{"formula": "VTi₂TaSi₄", "sg": "No. 25", "xc": "revTPSS", "remark": "doubtful: it includes the strain energy of another functional's geometry", "formation enthalpy [eV atom⁻¹]": -0.50}